DFT results

KAlF₄ (I4̄m2, tetragonal) was studied in PET-MAD-S 1.6+D3(BJ) (machine-learned potential), where its Hill shear modulus equals 13.58 GPa, its Young's modulus E in the Hill approximation equals 35.29 GPa, its C11 equals 55.93 GPa, its C12 equals 25.30 GPa, its C13 equals 16.88 GPa and its C33 equals 39.83 GPa.